{"compound": "Al GB diffusion in fcc Cu (along the Σ7 (321)[-111] symmetric tilt GB)", "method": "r²SCAN", "remark": "this method missed its lab check", "migration barrier of the pair of substitutional Al and a vacancy on Cu sites (along [-111]) [eV]": 0.80, "migration barrier of the pair of substitutional Al and a vacancy on Cu sites (along [1-45]) [eV]": 0.80, "migration barrier of the Al interstitial or interstitialcy (along [-111]) [eV]": 0.96, "migration barrier of the Al interstitial or interstitialcy (along [1-45]) [eV]": 0.96}